| compound | space group | system | functional | remark | result |
|---|---|---|---|---|---|
| MeNH2 adsorbed on amorphous HfO2 with 6.7 OH per nm² | - | not dissociated, surface concentration 0.84E14 cm-2 | HSE06-D3//r2SCAN+rVV10 | not checked against measurements; one small patch, and a learned potential made the glass | adsorption energy E_ads (negative = exothermic) -1.25 eV |
| amorphous In-Ga-Zn oxide (In:Ga:Zn = 2:3:1) | - | Ga atom (bonded to 5 O at 1.84 to 2.08 Å), defect-free, quenched sample 2 | r2SCAN with semicore states | such values missed their lab check; a learned potential made the glass | NQCC C_Q for Ga-71 -16.7 MHz |
| scandium trialuminide | Pm-3m | Ge_Sc at the (111) APB, one half-crystal displaced by 1/2[1-10] relative to the other | r2SCAN (VASP) | not checked against measurements; the reference site may not be converged | E_seg at the site nearest the fault plane, negative for binding -1.060 eV; change in the fault energy per 1% of sites (of the Sc sites, estimated for a dilute random solution) -16.4 mJ/m² |
| gas-phase dissociation SnMe(OH)3 → SnMe(OH)2 + OH | - | - | PBE0-D3(BJ)//ωB97X-D3(BJ) | not checked against measurements | bond dissociation energy (BDE) at 0 K 3.77 eV |